1. nitrogen replacing a dangling-bond silicon atom back-bonded to three silicon atoms close to the Si(001)–Si2N2O interface, in the silicon, 1.0 Å away from interface 2: HSE06 (remark: one site in one model; shallow levels aren't counted) q for all EF within the Si band gap 0.00 e
2. Si vacancy holding 4 added H near the SiO2-on-Si(001) interface (model 2), in the silicon, 2.7 Å away from interface 1: r²SCAN (remark: one site in one model; shallow levels aren't counted) q for all EF within the Si band gap 0.00 e